- Ga2Ti3HfN2 [P3m1, #156]: r2SCAN+rVV10 electronic density of states near the Fermi level (within about 0.2 eV) 0.373 states/eV per atom